First-principles data

- beryllium selenate (space group P3121): r2SCAN+rVV10 theoretical density 3.71 g/cc, energy relative to the most stable decomposition products -57 meV per atom, cohesive energy per atom 4.46 eV atom⁻¹
- Zn2AuInTe4 (space group Pmn21): perturbation theory (r2SCAN) ion-clamped dielectric constant passed to AMSET 9.9
- LaWB4(110) surface (space group Pbam): r2SCAN work function φ 3.58 eV
- Cu37Ga9Si6 (space group R3m): r2SCAN, from the optical spectrum Drude plasma frequency 3.33 eV
- KMgBO3 (space group P213): r2SCAN+rVV10 bulk elastic modulus 65 GPa
- Cd2AuGaTe4 (space group I-42m), temperature: 300: Boltzmann equation in r2SCAN+rVV10 isotropic average of the lattice thermal conductivity tensor at room temperature (Boltzmann transport, r2SCAN meta-GGA) 0.58 W/mK, minimum over directions of the lattice thermal conductivity κl at room temperature from r2SCAN Boltzmann transport 0.56 W/mK, ratio of κL in the most conductive direction to that in the least conductive at room temperature (Boltzmann transport, r²SCAN) 1.06, average phonon linewidth-to-frequency ratio at room temperature from the Boltzmann transport equation with r2SCAN 7.02 %, ratio of coherence conductivity κc to total lattice thermal conductivity κL at room temperature (BTE with the r2SCAN functional) 19.20 %
- CaMg2Hg6 (space group P-3m1): PBEsol magnetization M 0.00 μB per atom
- Sc3GaO6 (space group R-3): AMSET (on r2SCAN's bands) electron mobility (μe) in the PD 16.8 cm²/(V s), hole drift mobility in the photodiode 12.2 cm²/(V s)